Simulation summary

We ran Boltzmann equation in r2SCAN on CuHg₂InSe₄ in Cm (remark: without scattering by electrons) and found that its ratio of largest to smallest principal lattice thermal conductivity at room temperature from the phonon Boltzmann equation at the r²SCAN level is 1.31, its smallest eigenvalue of the κL tensor at room temperature (r2SCAN-BTE) is 0.62 W/m·K and its Tr(κL)/3 at room temperature from DFT (r2SCAN) and the Boltzmann transport equation is 0.70 W/m·K.
When AgIn₂AsTe₂ in I-4m2 is calculated with Boltzmann equation in r2SCAN (remark: without scattering by electrons), the ratio of largest to smallest principal lattice thermal conductivity at room temperature from the phonon Boltzmann equation at the r²SCAN level is 1.74, the smallest eigenvalue of the κL tensor at room temperature (r2SCAN-BTE) is 1.63 W/m·K and the r2SCAN direction-averaged lattice thermal conductivity κL at room temperature is 2.43 W/m·K.
We ran Boltzmann equation in r2SCAN on tetragonal PdS and found that its ratio of largest to smallest principal lattice thermal conductivity at room temperature from the phonon Boltzmann equation at the r²SCAN level is 1.31, its smallest eigenvalue of the κL tensor at room temperature (r2SCAN-BTE) is 18.49 W/m·K, its mean relative phonon linewidth at room temperature (r2SCAN) is 0.3 % and its Tr(κL)/3 at room temperature from DFT (r2SCAN) and the Boltzmann transport equation is 22.36 W/m·K.
We ran Boltzmann equation in r2SCAN+rVV10 on ZnMnAl4S8 in P-4 (remark: without scattering by spins) and found that its ratio of largest to smallest principal lattice thermal conductivity at room temperature from the phonon Boltzmann equation at the r²SCAN level is 1.09, its smallest eigenvalue of the κL tensor at room temperature (r2SCAN-BTE) is 10.17 W/m·K and its mean phonon thermal conductivity κph at room temperature calculated using r2SCAN with van der Waals corrections is 10.49 W/m·K.
When SrLaZnRuO₆ in Pc is calculated with Boltzmann equation in r2SCAN (remark: without scattering by spins), the ratio of largest to smallest principal lattice thermal conductivity at room temperature from the phonon Boltzmann equation at the r²SCAN level is 1.29, the smallest eigenvalue of the κL tensor at room temperature (r2SCAN-BTE) is 2.63 W/m·K and the r2SCAN direction-averaged lattice thermal conductivity κL at room temperature is 3.02 W/m·K.
We ran Boltzmann equation in r2SCAN+rVV10 on Mg2CdTe3 in Cc and found that its ratio of largest to smallest principal lattice thermal conductivity at room temperature from the phonon Boltzmann equation at the r²SCAN level is 1.11, its smallest eigenvalue of the κL tensor at room temperature (r2SCAN-BTE) is 4.32 W/m·K, its r2SCAN BTE mode-averaged phonon linewidth normalized by frequency at room temperature is 1.21 % and its mean phonon thermal conductivity κph at room temperature calculated using r2SCAN with van der Waals corrections is 4.5 W/m·K.
We ran Boltzmann equation in r2SCAN on Eu₂GeS₄ in P2₁ (remark: without scattering by spins) and found that its ratio of largest to smallest principal lattice thermal conductivity at room temperature from the phonon Boltzmann equation at the r²SCAN level is 1.26, its smallest eigenvalue of the κL tensor at room temperature (r2SCAN-BTE) is 1.16 W/m·K and its r2SCAN direction-averaged lattice thermal conductivity κL at room temperature is 1.28 W/m·K.
We ran Boltzmann equation in r2SCAN on Gd₆NiTe₂ in P-62m (remark: without scattering by electrons or spins; metallic, and in good metals electrons carry most of the heat; the lattice part leaves out scattering by electrons, so may be too high) and found that its ratio of largest to smallest principal lattice thermal conductivity at room temperature from the phonon Boltzmann equation at the r²SCAN level is 1.43, its smallest eigenvalue of the κL tensor at room temperature (r2SCAN-BTE) is 2.03 W/m·K and its r2SCAN direction-averaged lattice thermal conductivity κL at room temperature is 2.31 W/m·K.
When CuMn₂(PO₄)₃ in P-1 is calculated with Boltzmann equation in r2SCAN (remark: without scattering by spins), the ratio of largest to smallest principal lattice thermal conductivity at room temperature from the phonon Boltzmann equation at the r²SCAN level is 1.73, the smallest eigenvalue of the κL tensor at room temperature (r2SCAN-BTE) is 1.05 W/m·K and the r2SCAN direction-averaged lattice thermal conductivity κL at room temperature is 1.47 W/m·K.
When ordered HgGeAs₀.₅P₁.₅ in C2 is calculated with Boltzmann equation in r2SCAN (remark: without scattering by electrons), the ratio of largest to smallest principal lattice thermal conductivity at room temperature from the phonon Boltzmann equation at the r²SCAN level is 1.11, the smallest eigenvalue of the κL tensor at room temperature (r2SCAN-BTE) is 1.88 W/m·K and the Tr(κL)/3 at room temperature from DFT (r2SCAN) and the Boltzmann transport equation is 2.00 W/m·K.
When CrNbO4 in C2/m is calculated with Boltzmann equation in r2SCAN (remark: without scattering by spins), the ratio of largest to smallest principal lattice thermal conductivity at room temperature from the phonon Boltzmann equation at the r²SCAN level is 1.61, the minimum over directions of the r2SCAN lattice thermal conductivity (LTC) at room temperature is 17.2 W/m·K and the Tr(κL)/3 at room temperature from DFT (r2SCAN) and the Boltzmann transport equation is 21.06 W/m·K.
We ran Boltzmann equation in r2SCAN+rVV10 on ordered Mg₀.₈Cd₀.₂Te in P3m1 and found that its ratio of largest to smallest principal lattice thermal conductivity at room temperature from the phonon Boltzmann equation at the r²SCAN level is 1.68, its smallest eigenvalue of the κL tensor at room temperature (r2SCAN-BTE) is 3.95 W/m·K, its r2SCAN+vdW average phonon linewidth-to-frequency ratio at room temperature is 1.2 % and its Tr(κL)/3 at room temperature from DFT (r2SCAN) and the Boltzmann transport equation is 5.74 W/m·K.
We ran Boltzmann equation in r2SCAN on half-Heusler ZrIrAs and found that its ratio of largest to smallest principal lattice thermal conductivity at room temperature from the phonon Boltzmann equation at the r²SCAN level is 1.00, its smallest eigenvalue of the κL tensor at room temperature (r2SCAN-BTE) is 12.48 W/m·K, its mean relative phonon linewidth at room temperature (r2SCAN) is 0.6 % and its Tr(κL)/3 at room temperature from DFT (r2SCAN) and the Boltzmann transport equation is 12.48 W/m·K.
When Be₄TeO₇ in F-43m is calculated with Boltzmann equation in r2SCAN, the ratio of largest to smallest principal lattice thermal conductivity at room temperature from the phonon Boltzmann equation at the r²SCAN level is 1.00, the smallest eigenvalue of the κL tensor at room temperature (r2SCAN-BTE) is 68.00 W/m·K, the mean relative phonon linewidth at room temperature (r2SCAN) is 0.3 % and the Tr(κL)/3 at room temperature from DFT (r2SCAN) and the Boltzmann transport equation is 68.00 W/m·K.
We ran Boltzmann equation in r2SCAN on CuZn2AlTe4 in I-42m and found that its ratio of largest to smallest principal lattice thermal conductivity at room temperature from the phonon Boltzmann equation at the r²SCAN level is 1.01, its smallest eigenvalue of the κL tensor at room temperature (r2SCAN-BTE) is 11.22 W/m·K, its mean relative phonon linewidth at room temperature (r2SCAN) is 1.0 % and its Tr(κL)/3 at room temperature from DFT (r2SCAN) and the Boltzmann transport equation is 11.30 W/m·K.
We ran Boltzmann equation in r2SCAN+rVV10 on HgInAsSe in R3m (remark: without scattering by electrons) and found that its ratio of largest to smallest principal lattice thermal conductivity at room temperature from the phonon Boltzmann equation at the r²SCAN level is 1.67, its smallest eigenvalue of the κL tensor at room temperature (r2SCAN-BTE) is 1.01 W/m·K, its Tr(κL)/3 at room temperature from DFT (r2SCAN) and the Boltzmann transport equation is 1.46 W/m·K and its average κ_lat (r2SCAN+vdW, 300 K, grain size 20 nm) is 0.880 W/m·K.
When Ba₂TeCl₂ in P-3m1 is calculated with Boltzmann equation in r2SCAN+rVV10, the ratio of largest to smallest principal lattice thermal conductivity at room temperature from the phonon Boltzmann equation at the r²SCAN level is 1.09, the smallest eigenvalue of the κL tensor at room temperature (r2SCAN-BTE) is 3.15 W/m·K, the r2SCAN+vdW average phonon linewidth-to-frequency ratio at room temperature is 1.7 % and the Tr(κL)/3 at room temperature from DFT (r2SCAN) and the Boltzmann transport equation is 3.24 W/m·K.
We ran Boltzmann equation in r2SCAN+rVV10 on CdZnTeSe in R3m and found that its ratio of largest to smallest principal lattice thermal conductivity at room temperature from the phonon Boltzmann equation at the r²SCAN level is 1.13, its smallest eigenvalue of the κL tensor at room temperature (r2SCAN-BTE) is 6.23 W/m·K, its r2SCAN+vdW average phonon linewidth-to-frequency ratio at room temperature is 1.9 % and its Tr(κL)/3 at room temperature from DFT (r2SCAN) and the Boltzmann transport equation is 6.76 W/m·K.
We ran Boltzmann equation in r2SCAN on HgGaSbTe in R3m (remark: without scattering by electrons) and found that its ratio of largest to smallest principal lattice thermal conductivity at room temperature from the phonon Boltzmann equation at the r²SCAN level is 1.66, its smallest eigenvalue of the κL tensor at room temperature (r2SCAN-BTE) is 1.40 W/m·K, its Tr(κL)/3 at room temperature from DFT (r2SCAN) and the Boltzmann transport equation is 2.02 W/m·K and its r²SCAN κl,avg at room temperature and grain size d = 20 nm is 1.01 W/m·K.
When Hg₂BeTe₃ in Cmc2₁ is calculated with Boltzmann equation in r2SCAN+rVV10, the ratio of largest to smallest principal lattice thermal conductivity at room temperature from the phonon Boltzmann equation at the r²SCAN level is 1.23, the smallest eigenvalue of the κL tensor at room temperature (r2SCAN-BTE) is 0.64 W/m·K, the r2SCAN+vdW average phonon linewidth-to-frequency ratio at room temperature is 4.6 % and the Tr(κL)/3 at room temperature from DFT (r2SCAN) and the Boltzmann transport equation is 0.72 W/m·K.
We ran Boltzmann equation in r2SCAN on ordered In₀.₅Ga₀.₅O in R-3m (remark: without scattering by electrons; metallic, and in good metals electrons carry most of the heat; the lattice part leaves out scattering by electrons, so may be too high) and found that its ratio of largest to smallest principal lattice thermal conductivity at room temperature from the phonon Boltzmann equation at the r²SCAN level is 1.68, its smallest eigenvalue of the κL tensor at room temperature (r2SCAN-BTE) is 12.74 W/m·K and its Tr(κL)/3 at room temperature from DFT (r2SCAN) and the Boltzmann transport equation is 18.51 W/m·K.
When ScGeTe₄ in Cmc2₁ is calculated with Boltzmann equation in r2SCAN+rVV10 (remark: without scattering by electrons; metallic, and in good metals electrons carry most of the heat; the lattice part leaves out scattering by electrons, so may be too high), the ratio of largest to smallest principal lattice thermal conductivity at room temperature from the phonon Boltzmann equation at the r²SCAN level is 6.16, the smallest eigenvalue of the κL tensor at room temperature (r2SCAN-BTE) is 0.61 W/m·K and the mean phonon thermal conductivity κph at room temperature calculated using r2SCAN with van der Waals corrections is 1.86 W/m·K.
We ran Boltzmann equation in r2SCAN on Cu₂CdSnSe₃S in Cm (remark: without scattering by electrons) and found that its ratio of largest to smallest principal lattice thermal conductivity at room temperature from the phonon Boltzmann equation at the r²SCAN level is 1.21, its smallest eigenvalue of the κL tensor at room temperature (r2SCAN-BTE) is 4.46 W/m·K and its Tr(κL)/3 at room temperature from DFT (r2SCAN) and the Boltzmann transport equation is 4.85 W/m·K.
When Cu4ZrTe4 in I-42m is calculated with Boltzmann equation in r2SCAN, the ratio of largest to smallest principal lattice thermal conductivity at room temperature from the phonon Boltzmann equation at the r²SCAN level is 1.30, the smallest eigenvalue of the κL tensor at room temperature (r2SCAN-BTE) is 2.43 W/m·K, the mean relative phonon linewidth at room temperature (r2SCAN) is 2.6 % and the Tr(κL)/3 at room temperature from DFT (r2SCAN) and the Boltzmann transport equation is 2.91 W/m·K.
When Zn₃BeTe₄ in P-43m is calculated with Boltzmann equation in r2SCAN, the ratio of largest to smallest principal lattice thermal conductivity at room temperature from the phonon Boltzmann equation at the r²SCAN level is 1.00, the smallest eigenvalue of the κL tensor at room temperature (r2SCAN-BTE) is 15.30 W/m·K, the mean relative phonon linewidth at room temperature (r2SCAN) is 0.7 % and the Tr(κL)/3 at room temperature from DFT (r2SCAN) and the Boltzmann transport equation is 15.30 W/m·K.
We ran Boltzmann equation in r2SCAN+rVV10 on Cd2Sn2Bi3P in C2 (remark: without scattering by electrons; metallic, and in good metals electrons carry most of the heat; the lattice part leaves out scattering by electrons, so may be too high) and found that its ratio of largest to smallest principal lattice thermal conductivity at room temperature from the phonon Boltzmann equation at the r²SCAN level is 1.20, its smallest eigenvalue of the κL tensor at room temperature (r2SCAN-BTE) is 0.83 W/m·K and its mean phonon thermal conductivity κph at room temperature calculated using r2SCAN with van der Waals corrections is 0.942 W/m·K.
When Cu₂SiSe₃ in Cc is calculated with Boltzmann equation in r2SCAN, the ratio of largest to smallest principal lattice thermal conductivity at room temperature from the phonon Boltzmann equation at the r²SCAN level is 1.17, the smallest eigenvalue of the κL tensor at room temperature (r2SCAN-BTE) is 3.32 W/m·K, the mean relative phonon linewidth at room temperature (r2SCAN) is 3.7 % and the Tr(κL)/3 at room temperature from DFT (r2SCAN) and the Boltzmann transport equation is 3.60 W/m·K.
When InAl7As8 in F-43m is calculated with Boltzmann equation in r2SCAN, the ratio of largest to smallest principal lattice thermal conductivity at room temperature from the phonon Boltzmann equation at the r²SCAN level is 1.00, the smallest eigenvalue of the κL tensor at room temperature (r2SCAN-BTE) is 35.90 W/m·K, the r2SCAN BTE mode-averaged phonon linewidth normalized by frequency at room temperature is 0.33 % and the Tr(κL)/3 at room temperature from DFT (r2SCAN) and the Boltzmann transport equation is 35.90 W/m·K.
When Ce₅Ti₂O₁₂ in C2/m is calculated with Boltzmann equation in r2SCAN (remark: without scattering by electrons or spins; metallic, and in good metals electrons carry most of the heat; the lattice part leaves out scattering by electrons, so may be too high), the ratio of largest to smallest principal lattice thermal conductivity at room temperature from the phonon Boltzmann equation at the r²SCAN level is 1.28, the smallest eigenvalue of the κL tensor at room temperature (r2SCAN-BTE) is 4.18 W/m·K and the r2SCAN direction-averaged lattice thermal conductivity κL at room temperature is 4.75 W/m·K.
When Cd₄BeTe₅ in I-4 is calculated with Boltzmann equation in r2SCAN, the ratio of largest to smallest principal lattice thermal conductivity at room temperature from the phonon Boltzmann equation at the r²SCAN level is 1.15, the smallest eigenvalue of the κL tensor at room temperature (r2SCAN-BTE) is 3.54 W/m·K, the mean relative phonon linewidth at room temperature (r2SCAN) is 1.3 % and the Tr(κL)/3 at room temperature from DFT (r2SCAN) and the Boltzmann transport equation is 3.90 W/m·K.
When Hf₃PtC in Cmcm is calculated with Boltzmann equation in r2SCAN (remark: without scattering by electrons; metallic, and in good metals electrons carry most of the heat; the lattice part leaves out scattering by electrons, so may be too high), the ratio of largest to smallest principal lattice thermal conductivity at room temperature from the phonon Boltzmann equation at the r²SCAN level is 1.68, the smallest eigenvalue of the κL tensor at room temperature (r2SCAN-BTE) is 4.76 W/m·K and the r2SCAN direction-averaged lattice thermal conductivity κL at room temperature is 6.42 W/m·K.
When AgZn₂InPo₄ in I-42m is calculated with Boltzmann equation in r2SCAN (remark: without scattering by electrons), the ratio of largest to smallest principal lattice thermal conductivity at room temperature from the phonon Boltzmann equation at the r²SCAN level is 1.18, the smallest eigenvalue of the κL tensor at room temperature (r2SCAN-BTE) is 1.76 W/m·K and the r2SCAN direction-averaged lattice thermal conductivity κL at room temperature is 1.97 W/m·K.